formula  theory  remark  ΔE_sub of Al relative to the most stable Al state there [eV]  energy of the Al_Ru–V_Ru pair relative to the most stable Al state there [eV]
Al diffusion along the (10-13)[1-210] symmetric tilt grain boundary in hcp Ru  RPBE  the same calculation in r2SCAN missed its lab check  0.00  1.75